Calculated properties

r²SCAN gives MgCd<sub>6</sub>O<sub>7</sub> (space group Imm2) an electron effective mass of 0.10 m_e. CHGNet 0.3.0 (machine-learned potential) gives ZnSiPSb (space group Cc) ((001) in-plane biaxial strain of +0.75%) a volume of 23.7 Å³/atom. PBEsol predicts that Mg<sub>4</sub>SnSiO<sub>8</sub> (space group F-43m) has a lowest optical phonon at the zone centre (negative if imaginary) of 161.3 cm⁻¹, a mean electronic relative permittivity of 3.448, a mean lattice thermal conductivity at 300 K of 9.997 W/(m K), a mean lattice thermal conductivity at 300 K with a single isotope of each element of 10.19 W/(m K), a long-wavelength refractive index (mean over directions) of 1.857 and a birefringence (extraordinary less ordinary index) of 0.000. PBEsol predicts that Zr3ON (space group R32) has a formation energy of -1.93 eV/atom.